{"compound": "zero-bias MIM junction of FE ZrO2(111) (Pca2_1) with Ru(0001) on both sides", "system": "6 cation planes thick, hcp Ru strained to fit the film, abrupt single-domain model, polarization counted from cubic fluorite, with 1/2 O added and 1/2 H added for each outermost cation at its top interface, at the top electrode", "method": "PBEsol on r2SCAN+rVV10 geometries", "remark": "the same calculation in r2SCAN+rVV10 missed its lab check; includes any change in the interface's bonding", "n-type Schottky barrier for P away from the electrode relative to P toward it [eV]": -0.31}
{"compound": "Mo(NH2)Cl5* + H* → Mo(NH2)Cl4* + HCl* on the Mo/N-terminated β-Mo2N(001) surface", "method": "RPBE//rev-vdW-DF2", "remark": "a much lower path may exist; only an estimate, as no saddle converged", "ΔE‡ from the separately adsorbed reactants [eV]": 1.20}
{"compound": "ditungsten carbide (W2C)", "space_group": "P-31m", "system": "Re interstitial migration", "method": "RPBE on r2SCAN geometries", "remark": "not checked against measurements", "migration barrier within the (001) plane [eV]": 0.50, "Em (3D) [eV]": 1.54, "formation energy of the highest transition state for Re migration, referenced to bulk Re [eV]": 6.62}
{"compound": "IrCl3* → IrCl2* + Cl* on Ir(111) already carrying 7.8 × 10¹⁴ Si adatoms/cm²", "system": "1.03 nm² cell", "method": "harmonic transition-state theory on optB88-vdW//rev-vdW-DF2", "remark": "the same calculation in rev-vdW-DF2 missed its lab check on clean surfaces' barriers; the surface itself rearranges; a pose with a barely broken bond is lower; an adsorbed state may be short-lived; it may split as it lands; may be too fast, as any rise to the separated fragments isn't counted", "base-10 logarithm of the forward reaction rate constant in s⁻¹ at 200 °C": 11.6, "base-10 logarithm of the forward reaction rate constant in s⁻¹ at 300 °C": 11.8, "base-10 logarithm of the forward reaction rate constant in s⁻¹ at 400 °C": 12.0}
{"compound": "bare β-Si3N4(0001)", "system": "N atom (bonded to 2 C and Sn, and to Si of the surface; one of 2 alike) of intact adsorbed Sn(NMe2)4, coverage 0.67 per nm²", "method": "HSE06 ΔSCF on r2SCAN+rVV10 geometries", "remark": "not checked against measurements; the surface is metastable, as it has a lower form", "N 1s core-level shift relative to N bonded to 2 C and Sn in gas-phase Sn(NMe2)4 [eV]": 1.65}
{"compound": "bare GaN(10-10)", "system": "C atom (bonded to O and 2 C, and to N of the surface) of intact adsorbed acetylacetone (enol), coverage 1.01 per nm²", "method": "r2SCAN+rVV10", "remark": "at best metastable, as a reacted form is lower", "r(C-O) [Å]": 1.39, "shortest C-C bond distance [Å]": 1.52, "longest C–C bond length [Å]": 1.58, "C–N bond length to the surface [Å]": 1.55, "height relative to the topmost heavy atom of the surface before adsorption [Å]": 1.6}
{"compound": "AlTa2C", "space_group": "P6_3/mmc", "system": "fluorine trapped by the aluminum vacancy", "method": "r2SCAN+rVV10 on rescaled r2SCAN geometries", "remark": "not checked against measurements", "log10 of the vacancy concentration per host atom required to trap 50% of the F at 100 °C": -16.5, "log10 of the vacancy concentration per host atom required to trap 50% of the F at 400 °C": -9.5, "log10 of the vacancy concentration per host atom required to trap 50% of the F at 800 °C": -6.3}
{"compound": "Si3Ge (P-4m2) with Tl on 1.04% of the Si sites (3.8×10²⁰ cm⁻³)", "system": "ordered alloy, periodic array of neutral dopants, site beside 2 Si and 2 Ge, at the undoped r2SCAN lattice, site symmetry mm2, no spin-orbit coupling", "method": "LAK on r2SCAN geometries", "remark": "not checked against measurements; another form is close in energy, and other methods may prefer it; its carriers are neither clearly free nor bound; the valence band edge is ill-defined", "ΔE on doping of the lowest split VBM level [eV]": -0.378, "spectral weight of the lowest VBM-derived level [%]": 10, "shift of the second-lowest VBM sublevel (doped − undoped) [eV]": -0.277, "spectral weight of the second-lowest sublevel of the split valence band edge [%]": 18, "doping-induced shift of the third-lowest level into which the valence band edge splits [eV]": 0.146, "percentage spectral weight of the third-lowest split VBM level [%]": 39}
{"compound": "the reaction Ni(CH2CHCH2)(Cp)* → Ni(CH2CCH2)(Cp)* + H* on Ni-terminated δ-Ni2Si(100) (axes b < a < c) precovered with 5.7 CH3 per nm²", "system": "1.05 nm² cell", "method": "harmonic transition-state theory on rev-vdW-DF2", "remark": "this method missed its lab check on clean surfaces' barriers; the layer rearranges into a higher form than its reference, and a lower one may exist; any barrier to entering the layer is left out; may be too fast, as any rise to the separated fragments isn't counted", "log10 γ (reaction probability per gas-phase collision with the surface, no blocking by the layer, 300 °C)": -5.6}
{"compound": "tetragonal perovskite barium titanate", "system": "Ca substituting for Ti", "method": "HSE", "remark": "the perfect host is probably unstable at 0 K; the host's gap is unsure; set by a bond between the host's own atoms, which hardly bind the guest", "(0/−2) defect level above the top of the valence band [eV]": 0.50, "(0/−2) defect level below the bottom of the conduction band [eV]": 2.85}
{"compound": "Si(NH2)(OH)2-OSiH3 + H2F3⁻ reaction in water (Si–O cleavage, silicon oxynitride cluster model)", "system": "3 further explicit waters, etchant at 1 mol/L, associative path", "method": "ωB97M-V/SMD//B3LYP-D4", "remark": "this method missed its lab check", "ΔG(separated reactants → reactant complex) at 25 °C [kJ mol⁻¹]": 0.8, "first transition-state free energy referenced to the reactants at infinite separation (silicon–fluorine bond formation, 25 °C) [kJ mol⁻¹]": 21.5, "Gibbs free energy of the first intermediate (adduct) relative to the separated reactants at 25 °C [kJ mol⁻¹]": -44.4, "ΔG‡ of TS2 (Si–F bond making with H transfer, 25 °C) measured from the separated reactants [kJ mol⁻¹]": -4.5, "Gibbs free energy of the second intermediate (adduct) relative to the separated reactants at 25 °C [kJ mol⁻¹]": -29.8, "Gibbs free energy of TS3 (H transfer) relative to the separated reactants at 25 °C [kJ mol⁻¹]": -23.2}
{"compound": "Al2O3 on Al0.25Ga0.75N(0001)", "system": "N atom (bonded to 1 Al at 1.89 Å and 3 Ga at 1.95 to 1.97 Å; 3.9 Å from the defect's centre; 6.1 Å into the Al0.25Ga0.75N from the interface at the N face (000-1) of Al0.25Ga0.75N) at interstitial H (charge -1; 4.8 Å into the Al0.25Ga0.75N from the interface at the N face (000-1) of Al0.25Ga0.75N) in a stack", "method": "PBEsol ΔSCF on HSE06 geometries", "remark": "atoms' shifts narrowly missed their lab check; one small model of the interface; the glass has partly ordered", "ΔEB(N 1s) relative to the same atom in the defect-free system [eV]": -0.29, "initial-state contribution to the N 1s core-level shift relative to the same atom without the defect [eV]": -0.28, "ΔEB^final(N 1s), screening term only, vs. the same atom without the defect [eV]": -0.01}
{"compound": "Al(acac)(CH3)2 adsorbate on the (100) facet of rhodium", "system": "acac: acetylacetonate", "method": "RPBE//rev-vdW-DF2", "remark": "the same calculation in rev-vdW-DF2 missed its lab check", "adsorbate binding energy (negative = attractive) [eV]": 0.12, "formation energy taking Al(s), CH4(g), H2O(g) and H2(g) as the reference states [eV]": 5.91}
{"compound": "bare GaAs (110) substrate", "system": "surface As atom (bonded to H and 3 Ga; 0.4 Å below the adsorbate-free surface's top heavy atom) beside the adsorbed product of the step MeOH → OMe* + H* (MeOH dissociates at a bond to H), coverage 0.74 per nm²", "method": "r2SCAN+rVV10", "remark": "the product may have lower forms", "r(As-H) [Å]": 1.51, "length of the shortest arsenic–gallium bond [Å]": 2.43, "largest bond length d(As–Ga) [Å]": 2.57}
{"compound": "an O vacancy near the interface of orthorhombic HfO2(100) on amorphous SiO2", "system": "4.5 Å into the orthorhombic HfO2 from interface 1, at a site bonded to 3 Hf, Fermi level at the VBM of orthorhombic HfO2, against O2 molecules", "method": "HSE", "remark": "one site in one model; not checked against measurements", "formation energy (q = +1) [eV]": 2.36, "formation energy (q = 0) [eV]": 6.58, "formation energy (q = -1) [eV]": 12.08, "formation energy (q = -2) [eV]": 17.26}
{"compound": "SiHF3 + HOCl reaction yielding HCl + SiF3(OH) in water", "system": "undissociated molecules at 1 mol/L in pure water, no explicit solvent", "method": "ωB97M-V/SMD//B3LYP-D4", "remark": "checked against only a few measurements", "ΔG_rxn at 25 °C [kJ mol⁻¹]": -357.6, "electronic energy difference ΔEel (products minus reactants) [kJ mol⁻¹]": -363.5}
{"compound": "(101)-oriented α-cristobalite SiO2 with a single-silanol surface concentration of 4.9 × 10¹⁴ cm⁻²", "system": "O atom (in CHNiO2; bonded to C and Ni; one of 2 alike) of the adsorbed product of the step O-Ni(C5H5)* + HCOOH → O-Ni(O2CH)* + CpH (earlier: NiCp2 binds at O-H and loses Cp as CpH), coverage 0.61 per nm²", "method": "HSE06 ΔSCF on r2SCAN+rVV10 geometries", "remark": "not checked against measurements; the product may have lower forms", "O 1s binding energy minus that of O bonded to C in gaseous HCOOH [eV]": -0.78}
{"compound": "tetragonal (P42/nmc) HfO2 co-doped with La on 12.5% and Si on 6.25% of the cation sites, with compensating vacancies on 3.12% of the O sites", "system": "stress-free, one quasi-random Hf26La4Si2O62 cell", "method": "r2SCAN+rVV10", "remark": "the tetragonal cell is distorted, and is tetragonal only on average", "effective coordination number (ECN) of O": 3.1, "mean interatomic distance from O to its bonded neighbors [Å]": 2.094}
{"compound": "InGaZnO4 (amorphous, surface OH: 6.9 nm⁻²)", "system": "band of the Ga-O stretch of O bonded to Ga and W (one mode per cell) at the reacting site before the step O-WF5* + H2O → O-WF4(OH)* + HF (earlier: WF6 binds at O-H and loses F as HF), 1.2 nm² cell", "method": "rev-vdW-DF2", "remark": "such values missed their lab check in r2SCAN+rVV10; one small patch, and a learned potential made the glass; less sure, as it couples to atoms that were held", "harmonic normal-mode frequency [1/cm]": 438}
{"compound": "[Mn(H2O)6]³⁺(aq) + C5H7O2⁻(aq) ⇌ [Mn(C5H7O2)(H2O)4]²⁺(aq) + 2 H2O", "system": "ligand, in any protonation state: acetylacetonate", "method": "LC-ωPBE-D3(BJ)/SMD//B3LYP-D4 with no outer waters", "remark": "the same calculation in ωB97M-V/SMD missed its lab check; the method's mean absolute error on like measurements is 10.4 log units", "log10 K_assoc at T = 25 °C": 34.0}
{"compound": "amorphous In-Ga-Zn-O (In:Ga:Zn = 3:2:1)", "system": "O atom (bonded to 2 In and 2 Ga at 1.93 to 2.46 Å), defect-free, quenched sample 8", "method": "LAK on r2SCAN geometries", "remark": "such values missed their lab check; a learned potential made the glass", "C_Q (e²qQ/h) of ¹⁷O [MHz]": 2.63}
{"compound": "gas-phase ligand exchange between WO2Cl2 and SiH2Cl2 to form WH(O)2Cl and SiHCl3", "method": "PW6B95-D3(BJ)//ωB97X-D3(BJ)", "remark": "not checked against measurements", "ΔrH(298 K) [kJ mol⁻¹]": 36.6}
{"compound": "a-In-Zn-O (cation ratio In:Zn = 1:5)", "system": "Zn atom (bonded to 4 O at 1.92 to 2.09 Å), defect-free, quenched sample 5", "method": "r2SCAN with semicore states", "remark": "such values missed their lab check; a learned potential made the glass", "C_Q (e²qQ/h) of ⁶⁷Zn [MHz]": 25.6}
{"compound": "interfacial carbon interstitial in coincidence-matched CoSi2(111)/Ru(0001) with the CoSi2 slab terminated by Si", "system": "one solute atom per 0.86 nm², matched at 7:13 surface cells, rotated by 5.2°, Ru strained by 2% and 2%", "method": "GGA-PBEsol", "remark": "not checked against measurements; an idealized interface, with no sites tried inside the Ru; it's nearly two separate defects in one place; it has slipped into the other material's first layer", "segregation energy from its most stable form, which pushes one Co off its site into an interstice, in bulk CoSi2 (negative if bound) (most stable site) [eV]": -1.91}